Computed values

a-InGaZnO4, In atom (neighbours O at 2.04, 2.14, 2.19 and 2.19 Å; nearest metal Zn at 3.13 Å; 1.96 Å from the defect) with the most spin in its sphere at an O vacancy (charge +1; the missing O was bonded to 3 In and 1 Zn; nearest metals Zn at 1.8 Å, In at 2.0 Å, In at 2.3 Å, In at 2.5 Å and Ga at 3.6 Å) | HSE06 on r2SCAN geometries (remark: a learned potential made the glass; this form is never the stable one in HSE06) | l = 0 component of the spin population in the atom's PAW augmentation sphere: 0.042 electrons | p component of the local spin magnetization in the PAW sphere: 0.039 electrons | spin-up minus spin-down d occupation in the atom's PAW sphere: 0.013 electrons